BiInMg3 [Cmcm] was studied in r²SCAN+rVV10, where its plasma frequency equals 4.75 eV, its rms Fermi velocity equals 8.11 ×10⁵ m/s, its resistivity times mean free path equals 18.8 ×10⁻¹⁶ Ω m², its lowest plasma frequency equals 4.12 eV, its highest plasma frequency equals 5.69 eV and its resistivity times mean free path along best axis equals 14.0 ×10⁻¹⁶ Ω m².
Within r2SCAN, LaPt3Sn [I4mm] is found to have a plasma frequency of 3.79 eV, a rms Fermi velocity of 4.99 ×10⁵ m/s, a resistivity times mean free path of 17.6 ×10⁻¹⁶ Ω m², a lowest plasma frequency of 3.71 eV, a highest plasma frequency of 3.95 eV and a resistivity times mean free path along best axis of 16.9 ×10⁻¹⁶ Ω m².
CCo2GeLa2Sn [Cm] was studied in r2SCAN, where its plasma frequency equals 3.09 eV, its rms Fermi velocity equals 3.59 ×10⁵ m/s, its resistivity times mean free path equals 19.5 ×10⁻¹⁶ Ω m², its lowest plasma frequency equals 2.69 eV, its highest plasma frequency equals 3.29 eV and its resistivity times mean free path along best axis equals 18.0 ×10⁻¹⁶ Ω m².
Within r2SCAN, HfLa3 [I4/mmm] is found to have a plasma frequency of 3.99 eV, a rms Fermi velocity of 4.05 ×10⁵ m/s, a resistivity times mean free path of 13.1 ×10⁻¹⁶ Ω m², a lowest plasma frequency of 3.99 eV, a highest plasma frequency of 4.00 eV and a resistivity times mean free path along best axis of 13.0 ×10⁻¹⁶ Ω m².